First-principles data

methylated a-SiO2 slab modeling SiOCH, bearing 2.8 Si-CH3 groups and 1.4 OH groups per nm², reaction O-H* + SiH4 → O-SiH3* + H2, 1.45 nm² surface unit cell by r2SCAN+rVV10 (remark: one patch of a glass that a learned potential made; the slab may have a lower form) → net Bader charge of the reacting O atom at the TS -1.55 e, net Bader charge of the reacting Si atom at the TS 2.87 e
amorphous Al2O3 surface with an OH density of 7.2 nm⁻², reaction C4H11Si* + H* → C4H10 + H2Si* at a full inhibitor layer of butylsilane (bound by SiH3(nBu) + H* → SiC4H11* + H2; 2.7 per nm²), 1.11 nm² surface unit cell by r2SCAN+rVV10 (remark: one patch of a glass that a learned potential made; the slab has a lower form) → net Bader charge of the reacting O atom at the TS -1.62 e, net Bader charge of the reacting H atom at the TS 0.28 e, net Bader charge of the reacting Si atom at the TS 2.96 e, net Bader charge of the reacting C atom at the TS -0.58 e
amorphous HfO2 with 6.7 OH per nm², reaction OH* + BuSH → SBu* + H2O (BuSH = butanethiol), 1.19 nm² cell by r2SCAN+rVV10 (remark: one patch of a glass that a learned potential made) → net Bader charge of the reacting O atom at the TS -1.23 e, net Bader charge of the reacting S atom at the TS -0.54 e, net Bader charge of the reacting H atom at the TS 0.48 e